compound  symmetry  theory  result
Y3Al  Pm-3m  GGA-PBEsol  electron-phonon coupling constant λ 0.645; electrons' mean free path at 300 K 2.717 nm
RbCsPtF6  P312  DD-RSH-CAM  computed band gap 10.01 eV
Ti3C2N  I4/mmm  r²SCAN  phonon-limited resistivity at 300 K 14.5 μΩ cm
hexagonal MnPtGa  P6_3/mmc  GGA-PBEsol  energy of formation -0.41 eV/atom